Simulation summary

With PBEsol on HSE06 geometries, we obtain for selenium incorporated on the arsenic sublattice adjacent to hydrogen at an interstitial site in zinc-blende gallium monoarsenide (charge +1, spin 1/2, about C3v symmetry, nucleus: As with 4 Ga at 2.44 to 2.45 Å, 8.56 Å from the atom with the most spin, mean of 3 alike) (remark: this charge is never the stable one) a C_Q(⁷⁵As) of -6.38 MHz and an atomic spin population (Voronoi partitioning) of 0.014 electrons.